Computed values

At the DFT-HSE06 level, trigonal InSnCu2 (P-3m1) (2/2 SL) shows a density of states within about 0.4 eV of the Fermi level of 0.299 states/eV per atom.

According to TM, hexagonal HfZrB4 (P6/mmm) (1/1 SL) has a density of states within about 0.4 eV of the Fermi level of 0.100 states/eV per atom.

At the DFT-HSE06 level, tetragonal LaCo2BC (I4mm) shows a density of states within about 0.4 eV of the Fermi level of 0.261 states/eV per atom.

According to DFT-PBEsol, In4AlBP2Bi4 (C222) (1 + 1 superlattice) has a density of states within about 0.4 eV of the Fermi level of 0.133 states/eV per atom.

At the DFT-r2SCAN level, tetragonal ScCo2Ga2 (I4/mmm) shows a density of states within about 0.4 eV of the Fermi level of 0.683 states/eV per atom.

At the HSE06+D3(BJ) level, TaS2 (R-3m) shows a density of states within about 0.4 eV of the Fermi level of 0.380 states/eV per atom.

At the TPSS level, NbMoN2 (P63/mmc) shows a density of states within about 0.4 eV of the Fermi level of 0.285 states/eV per atom.

At the WC level, rhombohedral Nb3TaTiMo2 (R3m) (1/1 SL) shows a density of states within about 0.4 eV of the Fermi level of 1.094 states/eV per atom.

At the optPBE-vdW level, orthorhombic LaCuInGa2 (Imm2) shows a density of states within about 0.4 eV of the Fermi level of 0.335 states/eV per atom.

According to DFT-PBEsol, V2Rh (C2/m) has a density of states within about 0.4 eV of the Fermi level of 1.050 states/eV per atom, a shear modulus (Hill average) of 81.81 GPa, a Young's modulus (Hill average) of 219.5 GPa, a Poisson's ratio (Hill average) of 0.342, a longitudinal speed of sound in a polycrystal of 6.274 km/s and a transverse speed of sound in a polycrystal of 3.077 km/s.

At the DFT-HSE06 level, Cu5Au5Sn2 (P2) (1 + 1 superlattice) shows a density of states within about 0.4 eV of the Fermi level of 0.233 states/eV per atom.

According to TASK, tetragonal TaVPd (P4mm) (1/1 SL) has a density of states within about 0.4 eV of the Fermi level of 0.835 states/eV per atom.

At the SCAN+rVV10 level, rutile tungsten dioxide (P4_2/mnm) shows a density of states within about 0.4 eV of the Fermi level of 0.294 states/eV per atom.

At the TASK level, Sr2AgHgBi2 (P3m1) (2 + 2 superlattice) shows a density of states within about 0.4 eV of the Fermi level of 0.214 states/eV per atom.

At the DFT-PBEsol level, rhombohedral Hf2CSe (R3m) shows a density of states within about 0.4 eV of the Fermi level of 0.146 states/eV per atom.

At the WC level, Co6Al5Ge (Cmmm) shows a density of states within about 0.4 eV of the Fermi level of 0.542 states/eV per atom, a spin polarisation near the Fermi level of 21.40 % and a largest spin moment on one atom of 0.293 μB.

At the DFT-r2SCAN level, TiV2Mo (Immm) shows a density of states within about 0.4 eV of the Fermi level of 1.284 states/eV per atom.

According to DFT-r2SCAN, hexagonal BaNiS3 (P6_3/mmc) (remark: doubtful: the average over energy may be far from the value at the Fermi level itself, and can even change the other way) has a density of states within about 0.4 eV of the Fermi level of 0.346 states/eV per atom.

According to OFR2, A15 Mo3Ga (remark: doubtful: the k-mesh, or the interpolation on it, may be too coarse) has a density of states within about 0.4 eV of the Fermi level of 0.464 states/eV per atom.

According to SCAN, tetragonal CrFeNi8 (P4/m) (1/1 SL) has a density of states within about 0.4 eV of the Fermi level of 1.041 states/eV per atom, a spin polarisation near the Fermi level of -34.66 % and a largest spin moment on one atom of 3.122 μB.

At the BLYP level, cubic K2FeRuO6 (Fm-3m) (1/1 SL) shows a density of states within about 0.4 eV of the Fermi level of 0.465 states/eV per atom, a spin polarisation near the Fermi level of -1.61 % and a largest spin moment on one atom of 3.339 μB.

At the rMS-RPBEl level, cubic VFe2Si (F-43m) (remark: doubtful) shows a density of states within about 0.4 eV of the Fermi level of 0.650 states/eV per atom, a spin polarisation near the Fermi level of -23.27 % and a largest spin moment on one atom of 2.417 μB.

According to r²SCAN+rVV10, CdHgSeS (R3m) (1 + 1 superlattice) has a density of states within about 0.4 eV of the Fermi level of 0.365 states/eV per atom.

According to DFT-r2SCAN, orthorhombic Ba2Sr3Pd (Immm) has a density of states within about 0.4 eV of the Fermi level of 0.973 states/eV per atom.